According to r2SCAN+rVV10, Hf(NEtMe)4 adsorbed on bare Ta(110) (molecular adsorption, coverage 0.81 nm⁻²) has a shortest C(adsorbate)-Ta(surface) bond length of 2.80 Å, a shortest N(adsorbate)-Ta(surface) bond length of 2.26 Å, a shortest H(adsorbate)-Ta(surface) bond length of 2.27 Å, a largest Δr(Hf–N) upon adsorption of 0.150 Å, a largest Δr(C–N) upon adsorption of 0.047 Å and a largest Δr(C–H) upon adsorption of 0.031 Å.